Simulation summary

According to DD-PBE0 on HSE06 geometries, an iron-on-indium substitution (FeIn) in bixbyite In₂O₃ (charge 0, spin 5/2, on the In site with 6 O at a mean 2.19 Å, about C2 symmetry, nucleus: In with 6 O at 2.17 to 2.21 Å, 3.8 Å from the atom with the most spin, mean of 2 alike) (remark: the isotropic part lacks core polarization) has an isotropic part of the ¹¹⁵In hyperfine interaction of 3.32 MHz and a ¹¹⁵In anisotropic HF coupling A_aniso (A∥ = A_iso + 2A_aniso) of 0.64 MHz. According to rev-vdW-DF2, CH₃N(C)CH₂CNCH₃* dissociation to CH₃N(C)CH₂CNCH₂* + H* at the (0001) surface of cobalt (remark: this method missed its lab check) has an intrinsic activation energy of the surface step, from the adsorbed reactant of 1.04 eV. According to LAK + Boltzmann transport, bare CsCl-type RuAl(110) with an atomically flat surface (surface area per cell: 101 Å²) (remark: the same calculation in r2SCAN missed its lab check on pure metals) has a degree of diffuse electron scattering, 1 - p (0 when purely specular) of 0.408, a Δρ·d per surface, thick-film limit, averaged over current directions of 4.47 μΩ cm nm, an excess resistivity × film thickness per surface, thick-film limit, for current flow along [001] of 0.47 μΩ cm nm, an excess resistivity × film thickness per surface, thick-film limit, for current flow along [11̄0] of 8.47 μΩ cm nm, a diffuse scattering fraction 1 - p before relaxation (0 for specular scattering) of 0.407 and an excess resistivity × film thickness per surface, thick-film limit, assuming completely diffuse surface scattering of 10.95 μΩ cm nm. According to transition-state theory on optB88-vdW//r2SCAN+rVV10, the reaction O-H* + HfCp2Me2 → O-Hf(C5H5)2Me* + CH4 (HfCp2Me2 = bis(cyclopentadienyl)dimethylhafnium) at a full inhibitor layer of trimethoxy(propyl)silane (bound by Si(nPr)(OMe)3 + H* → SiC5H13O2* + CH4O; 2.8 per nm²), less one molecule per cell, on a-SiO₂ (4.1 OH/nm²) (surface cell area 1.45 nm², p = 10 Pa) (remark: not checked against measurements; one patch of a glass that a learned potential made; the slab has a lower form; with estimated vibrations) has a log10 of the net rate per site in s⁻¹ at 150 °C, ignoring competing reactions of -1.8, a log10 of the net rate per site in s⁻¹ at 250 °C, ignoring competing reactions of -2.0 and a log10 of the net rate per site in s⁻¹ at 350 °C, ignoring competing reactions of -2.2. At the scalar-relativistic r2SCAN level, the K–Pt pair (neutral atoms, isolated) (lowest-lying state found, measured from the free-atom dissociation limit) (remark: not checked against measurements) shows an interaction energy at a separation of 0.3 Å of 8506.1 eV, an interaction energy at a separation of 0.35 Å of 5712.0 eV, an interaction energy at a separation of 0.4 Å of 3944.1 eV, an interaction energy at a separation of 0.45 Å of 2783.0 eV, an interaction energy at a separation of 0.5 Å of 2012.4 eV and an interaction energy at a separation of 0.6 Å of 1124.2 eV. At the rev-vdW-DF2//r2SCAN+rVV10 level, the reaction SiMe3(NMe2) → SiMe3* + NMe2* (dissociative adsorption) on bare Mo(110) (1.12 nm² cell) (remark: not checked against measurements) shows an adsorption energy before reaction (negative if bound) of -1.11 eV and a reaction energy relative to the separated reactants of -2.15 eV. At the DFT (r2SCAN) level, cubic In1 P1 (F4̄3m, No. 216) (tensile loading in the [211] direction, uniaxial stress state) (remark: not checked against measurements) shows an engineering strain at the peak of the tensile stress–strain curve of 20 %. According to harmonic transition-state theory on RPBE//rev-vdW-DF2, H abstraction from adsorbed cyclo[C(CHCH₂)CHCHCHCH] giving adsorbed cyclo[C(CCH₂)CHCHCHCH] and adsorbed H on Ru/Si-terminated CsCl-type RuSi(110) (remark: the barrier may be too low, as DFT didn't follow the whole path) has a log10 k_fwd (s⁻¹) at 200 °C of -0.8, a log10 k_fwd (s⁻¹) at 300 °C of 1.6, a log10 k_fwd (s⁻¹) at 400 °C of 3.4 and a log10 of the backward rate constant in site⁻¹ s⁻¹ at 300 °C and unit coverages of 7.1. At the DFT (PBEsol) level, the band of the bend of OH bonded to two Al (the 3rd highest in wavenumber of 4 such; 2 modes per cell) at the reacting site before the step O-H* + O-MoF5* → (O)2MoF4* + HF (earlier: MoF6 binds at O-H and loses F as HF) on α-Al₂O₃(0001) (hydroxylated, bridging OH: 15.3 nm⁻²) (simulation cell of 1.4 nm²) (remark: not checked against measurements; less sure, as it couples to atoms that were held) shows an infrared band strength per cell for out-of-plane polarisation of 17 km/mol. According to ωB97X-D3(BJ), gaseous TaCl5(PMe3)⁺ (doublet, cation of: pentachloro(trimethylphosphine)tantalum) has a maximum Cl-Ta-P angle of 166 deg. According to r2SCAN with a full core hole, an O atom (neighbours Zn at 1.95 Å (which has 4 O), In at 2.08 Å (5 O), Ga at 2.15 Å (5 O), Zn at 2.18 Å (5 O)) in In-Ga-Zn oxide (amorphous, 2:1:2 metal atomic ratio) (defect-free, melt-quenched sample 2, broadened by 1 eV, energy scale aligned to the experimental peak of ZnO) (remark: such values missed their lab check; a learned potential made the glass) has a X-ray absorption onset E_onset at the O K edge (0.25 Mb criterion) of 531.27 eV, an O K-edge XAS centroid (528–548 eV) of 538.58 eV, an O K-edge XANES peak energy (peak 1 of 4) of 534.8 eV, an absorption peak position E_peak at the O K edge (peak 2 of 4) of 537.1 eV, an O K-edge absorption peak energy (3rd of 4 peaks) of 540.4 eV and an E_peak (O K-edge XAS, peak 4 of 4) of 545.2 eV. According to rev-vdW-DF2, N(CH₃)₂ adsorbed on the Si-terminated (112) surface of tetragonal MoSi₂ precovered with Si at 14.5 nm⁻² (A = 1.65 nm²) (remark: this method missed its lab check on clean surfaces; the surface itself rearranges; the search may have missed a lower arrangement of the layer) has a formation energy (gas-phase references: CH₄, NH₃, H₂) of 0.62 eV. According to optB86b-vdW on r2SCAN geometries, a tungsten-on-zirconium substitution (WZr) in cubic N1 Zr1 (Fm3̄m, No. 225) (remark: not checked against measurements) has a defect formation energy of dissolved W, chemical potentials fixed by bulk W and bulk Zr of 3.81 eV. According to ωB97M-V/SMD//B3LYP-D4 with no outer waters, the aqueous equilibrium [Sc(H2O)7]³⁺ + C2H4O7P2⁴⁻ ⇌ [Sc(C2H5O7P2)(OH)(H2O)3]⁻ + 3 H2O (ligand, in any protonation state: 1-hydroxyethane-1,1-diphosphonate) (remark: this method missed its lab check; the method's mean absolute error on like measurements is 8.1 log units) has a common logarithm of the equilibrium binding constant at 25 °C of 46.9 and a standard reaction Gibbs energy at 25 °C of -267.4 kJ mol⁻¹. At the ωB97M-V//r2SCAN+rVV10 level, fluorinated m-HfO₂(1̄11) (18.3 F/nm²) with adsorbed GeH₄ (molecular adsorption, coverage 0.76 nm⁻²) (remark: not checked against measurements; the surface is metastable, as it has a lower form) shows an adsorption energy, defined as E(adsorbate/surface) − E(surface) − E(free adsorbate) of -0.34 eV. According to ωB97M-V/SMD//B3LYP-D4 with no outer waters, aqueous [VF2(OH)(H2O)3]⁺ (octahedral, doublet) has a WBI of the V-F bond of 0.72, a Wiberg bond order of the V–hydroxide bond of 1.21, a lowest V–O(H2O) WBI of 0.28 and a WBI_max(V–OH₂) of 0.38. According to DFT (r2SCAN), the carbon interstitial (Cᵢ) in monoclinic ZrO₂ (P2₁/c, No. 14) (charge +4, C1 symmetry, local vibrational mode: the highest of 4) (remark: its lab check passed, but had no case like this; the structure may be metastable in r2SCAN) has a harmonic wavenumber of 1514 cm⁻¹ and a vibrational frequency in the harmonic approximation with the defect's C labelled as ¹³C rather than ¹²C of 1471 cm⁻¹. At the DFT (r2SCAN) level, a Ga atom (bonded to 4 O; 3.07 Å from the defect) at interstitial H (charge -1; as a hydroxyl; nearest metals Ga at 2.5 Å, Ga at 2.6 Å, In at 2.8 Å, Ga at 3.1 Å and Ga at 3.1 Å) in amorphous In-Ga-Zn oxide (In:Ga:Zn = 2:1:1) (remark: not checked against measurements; a learned potential made the glass; it may ionize in a larger cell; metals trap two of the electrons, and in HSE06 such forms are almost never as stable as charge +1; includes a lasting rearrangement of the glass; without the cell's charged background, about 0.2 eV higher per unit of positive charge; with the core hole its sign may differ) shows a ΔE_B(Ga 1s, initial state) with respect to the pristine-film Ga average of -0.17 eV and an initial-state ΔBE(Ga 1s) vs. the same atom without the defect of -0.05 eV. At the RPBE//r2SCAN+rVV10 level, the reaction 2 Sb (top layer) → Sb2(g) + a dimer vacancy (desorption of a group V dimer) at the two atoms of one dimer (bare Sb and bare Sb) on clean Si(001)-(2×1) (surface supercell of 2.36 nm²) (remark: not checked against measurements; its electronic state is in doubt) shows a reaction energy to the separated products of 4.42 eV. At the DFT (r2SCAN) level, an O atom (bonded to 2 In and 1 Ga; to 3 In and 1 Ga without the defect; 2.48 Å from the defect) at an O vacancy (charge +2; the missing O was bonded to 4 In; nearest metals In at 2.0 Å, In at 2.2 Å, In at 2.3 Å, In at 3.0 Å and Ga at 3.2 Å) in amorphous In-Ga oxide (In:Ga = 3:1) (remark: such values missed their lab check; a learned potential made the glass) shows a ¹⁷O quadrupolar coupling constant C_Q of 3.92 MHz and an asymmetry parameter of the nuclear quadrupole interaction of 0.33. According to harmonic transition-state theory on r2SCAN+rVV10//rev-vdW-DF2, Mo((CH₃)₃CNH₂)(NH₂)* → Mo(NH₂)* + (CH₃)₃CNH₂* on the Mo/N-terminated β-Mo₂N(001) surface (remark: the same calculation in rev-vdW-DF2 missed its lab check on barriers; an earlier saddle may be higher) has a log10 k_fwd (s⁻¹) at 200 °C of 4.6, a log10 k_fwd (s⁻¹) at 300 °C of 6.1, a log10 k_fwd (s⁻¹) at 400 °C of 7.1 and a log10 of the backward rate constant in site⁻¹ s⁻¹ at 300 °C and unit coverages of 5.5. At the r2SCAN+rVV10 level, the ligand transfer O* + SiF4 → O-SiF3* + F*, which hands F to a top Mo atom (originally bonded to 6 O) on pristine α-MoO₃(010) (cell area 1.29 nm²) (remark: not checked against measurements; the slab may be too thin) shows an adsorption energy before reaction (negative if bound) of -0.32 eV and a reaction energy from the separated reactants to the product of 0.49 eV. At the DFT (r2SCAN) level, the silicon interstitial (Siᵢ) in hexagonal N1 Nb1 (P6̄m2, No. 187) shows a Bader charge on Si of 1.49 e, a Si magnetic moment of 0.0 μB, a V_rel of 14.9 Å³ and a shortest Si-N interatomic distance of 1.77 angstrom. At the r2SCAN+SOC + Boltzmann transport with a constant mean free path level, tetragonal B2 Ga1 Ir5 Mg2 (P4/mbm, No. 127) (relaxed using the r2SCAN functional) (remark: not checked against measurements) shows a transverse orbital magnetoresistance ratio averaged over three axes for field times mean free path of 100 T nm of 4.8 %, a transverse orbital magnetoresistance ratio averaged over three axes for field times mean free path of 1000 T nm of 120 %, an ordinary (orbital) longitudinal magnetoresistance averaged over three axes at a field–mean-free-path product of 100 T nm of 2.0 % and an ordinary (orbital) longitudinal magnetoresistance averaged over three axes at a field–mean-free-path product of 1000 T nm of 42 %. At the B3LYP-D4/C-PCM with no outer waters level, [Pb(H₃SiO₄)(H₂O)₃]+ in aqueous media (distorted seesaw, singlet, ligand bound by 1 O, protonated at O ×3; ligand, in any protonation state: silicate) shows a highest harmonic vibrational frequency of 3830 cm⁻¹. According to HISS, N on O's site in amorphous In-Ga oxide (In:Ga = 1:5) (at an O site originally bonded to Ga at 1.89 Å, Ga at 1.93 Å, Ga at 2.06 Å, Ga at 2.28 Å, Fermi level at the conduction band minimum, against ½N2 and ½O2) (remark: a learned potential made the glass; not checked against measurements, and a related check on crystals missed; one site in one model) has an E_f (q = -1) of 3.54 eV. According to LAK, orthorhombic Al1 Mg1 Si1 (Pnma, No. 62) (DFT-r2SCAN optimised structure, b_0 < a_0 < c_0) has an average Fermi velocity of 9.99 ×10⁵ m/s. At the r2SCAN+rVV10 level, a niobium-on-tin substitution (NbSn) in romarchite (SnO) (remark: this charge state isn't settled) shows a shortest Nb–O bond length, q = +1 of 1.97 angstrom and a niobium displacement from the lattice site in the +1 charge state of 0.36 angstrom. According to rev-vdW-DF2, Si in place of one W atom 1.5 Å below the W(100) surface (remark: this method missed its lab check on pure metals) has a formation energy of substitutional Si on the W site (referenced to the elemental solids) of 0.45 eV and an energy of the impurity at this site relative to the same kind of site 4.6 Å deep (negative means more stable here) of -0.43 eV. At the transition-state theory on optB88-vdW//r2SCAN+rVV10 level, the reaction C6H11* + H2 → C6H12 + H* at a full inhibitor layer of 3-hexyne (bound by hexyne + H* → C6H11*; 2.8 per nm²) on Cu2O(100) with 5.6 bridging OH per nm² (a model of copper's native oxide) (1.43 nm² cell, gas at 10 Pa) (remark: r2SCAN+rVV10 missed its lab check on layers' densities and losses; a spin crossing wasn't calculated; with estimated vibrations) shows a log10 of the rate constant from the adsorbed state in s⁻¹ at 250 °C of -7.6. According to hybrid DFT (HSE06), a magnesium-on-lithium substitution (MgLi) in rhombohedral LiNbO₃ (R3c, No. 161) (remark: this method missed its lab check on levels) has a spectral width of the emission at room temperature (h⁺ capture, initial q = 0) of 0.56 eV. According to r2SCAN + T-matrix and Boltzmann transport, an arsenic-on-silicon substitution (AsSi) in beta-Si₃N₄ (defects of charge +1 at 1×10²⁰ cm⁻³, no scattering by free electrons or holes, mean over crystal directions) (remark: this method missed its lab check on dopants that give free carriers; the defect's scattering is probably a little low; this method makes the pure crystal's conductivity far too high; a defect's relative effect may be much too large) has a κ_L reduction at room temperature of 44 %.